According to GGA-PBEsol, wurtzite GaN with Gd on 50% of the cation sites (stress-free, one quasi-random Ga24Gd24N48 cell, uniform polarization reversal through the layered hexagonal structure) (remark: not checked against measurements) has a polarization switching barrier of 153.9 meV per formula unit and a total energy change on polarization reversal with the dopant configuration frozen of 11.1 meV per formula unit.
At the HSE level, Mn at a substitutional site in c-Si (charge +1, spin 1, about Td symmetry, nucleus: Mn with 4 Si at 2.48 to 2.49 Å, part of the defect and with the most spin) (remark: may be spin-contaminated) shows an atomic spin population (Voronoi partitioning) of 4.027 electrons, a local s-channel spin population (PAW-sphere projection) of 0.044 electrons, a p-projected spin magnetization within the atom's PAW sphere of -0.048 electrons and an integrated d spin density inside the atomic PAW sphere of 3.892 electrons.
At the PBE0-D3(BJ)/SMD//B3LYP-D4 level, the aqueous cleavage of the Si-C bond of Si(CH2SiH3)2F-CH2SiH3 (a cluster model of SiC or SiCO) by HF (3 further explicit waters, etchant at 1 mol/L, associative path) (remark: this method missed its lab check) shows a ΔG‡(25 °C, largest rise from reactants or any earlier minimum) of 164.2 kJ/mol and a common logarithm of the transition-state theory (TST) rate per bond per second in 1 molar etchant at 25 °C of -16.0.
At the r²SCAN level, a Sn-vacancy complex in cubic Mo (Im-3m, no. 229) (most stable configuration on the diffusion path) (remark: the same calculation in PBEsol missed its lab check) shows a minimum principal component of the elastic dipole tensor (positive = expansive) of -6.7 eV, an intermediate principal elastic dipole component (sign convention: positive = expansive) of -1.6 eV and a maximum eigenvalue of the elastic dipole tensor P_ij (positive = expansive) of -1.6 eV.